## La₃Si₂ (P4/mbm, no. 127)
GGA-PBE results
lattice constant a: 7.935 Å
lattice constant c: 4.447 Å
measured: a = 7.87, c = 4.5 Å

## B11 TiAg (P4/nmm), (100) surface, 8.6 Å film
RPBE results
density of states within about 0.2 eV of the Fermi level: 0.830 states/eV per atom

## spinel germanium nitride, nitrogen-site carbon, with 6.25% carbon
HSE results
calculated widest gap near the Fermi level: 1.528 eV
calculated gap between filled and empty levels: 0.000 eV
net spin moment of the cell: 1 μB
largest spin moment on one atom: 0.301 μB

## ZrAl(112̄0) surface (P6̄m2, no. 187), 10.8 Å thick film
r²SCAN results
remark: doubtful: it includes the strain energy of another functional's geometry
surface energy: 1.26 J/m²